Simulation summary

[r²SCAN] Ni3GeS4 (C2): ρ = 4.58 g/cc, E_hull (compound itself excluded from the hull) = 54 meV/atom, E_coh = 4.11 eV atom⁻¹
[r²SCAN] Sr3Rh4Si4 (I-43m): ΔEf = -0.86 eV atom⁻¹
[r²SCAN+rVV10] chalcopyrite CuGaTe2, (111) surface plane (remark: may be polar): E_surf = 0.61 J/m2
[the Bethe-Salpeter equation for an X-ray absorption spectrum (on r²SCAN's bands)] Tl3PO4 (P63): O K-edge XANES first-peak cross section (BSE) = 1.42 Mb